Simulation summary

RhLaBa2O6 (space group Fm-3m, cubic), (110) face, 9.0 Å film
functional: GGA-PBEsol
DOS near E_F (about ±0.2 eV): 0.341 states/eV per atom
spin polarization P close to the Fermi level: -71.91 %
highest spin moment of any atom: 0.995 Bohr magnetons

SnAg2La (space group P6_3/mmc, hexagonal), (10-10) face, 12.4 Å film
functional: MACE-MPA-0 (machine-learned potential)
surface formation energy: 0.92 J/m2

AgCu2Sc3Se6 (space group P-31m, trigonal)
functional: r²SCAN
harmonic mean of the directional hole effective masses: 0.298 mₑ
G_VRH: 23.28 GPa
Hill-averaged Young's modulus: 63.37 GPa
VRH Poisson's ratio: 0.361
polycrystalline longitudinal sound velocity: 4.302 km s⁻¹
polycrystalline transverse sound velocity: 2.006 km s⁻¹

NiPt4Fe5 (space group Pmmm, orthorhombic)
functional: GGA-PBEsol
total magnetic moment per atom: 1.61 Bohr magnetons per atom

SnHgSr (space group P6_3mc, hexagonal), (11-20) face, 4.9 Å film
functional: HSE03
ionisation energy: 3.20 eV

Bi2FeZr6 (space group P31m, trigonal)
functional: LDA
DOS near E_F (about ±0.4 eV): 1.013 states/eV per atom

Rh5Ru3 (space group Pmm2, orthorhombic)
functional: r²SCAN
a-axis lattice constant: 2.706 angstrom
b: 4.303 angstrom
lattice parameter c: 9.410 angstrom
theoretical density: 12.39 g/cc
avg. NN distance r_NN: 2.653 angstrom
mean bond length at the Rh site for 12-fold coordination: 2.694 angstrom

MgCd2ZnS4 (space group R3m), (11-20) surface, 4.0 Å film
functional: SevenNet-l3i5+D3(BJ) (machine-learned potential)
surface formation energy: 0.51 J/m2

Ga3Zn7 (space group P-1, triclinic), neutral Ga on the Zn site (site 3 of 4), 30-atom cell, Zn-rich
functional: mBEEF
remark: doubtful: it includes the strain energy of another functional's geometry
E_form: -0.09 eV

Mg2B (space group C2/m, monoclinic)
functional: HSE06
computed band gap: 0.00 eV

Pb2AcNaSe4 (space group I-4m2, tetragonal)
functional: GGA-PBEsol
V/N: 28.9 Å3/atom

Mo3VTe8 (space group Pmm2), neutral V interstitial, 24-atom cell, from the pure elements
functional: MACE-MPA-0 (machine-learned potential)
remark: doubtful: it includes the strain energy of another functional's geometry
E_form: 0.78 eV

Cu2BaTe2 (space group Pnma, orthorhombic), (010) face, 4.4 Å film
functional: r²SCAN
ionisation energy: 3.88 eV

MgCa5S6 (space group C2/m, monoclinic)
functional: MACE-MPA-0 (machine-learned potential)
ΔH_f: -2.02 eV per atom

Sc5PdGa4 (space group P4/mmm)
functional: SG4
remark: doubtful: it includes the strain energy of another functional's geometry
ΔH_f: -0.70 eV per atom

AlPd2Sr (space group P6_3/mmc, hexagonal), (10-10) face, 11.3 Å film
functional: GGA-PBEsol
electron work function: 3.42 eV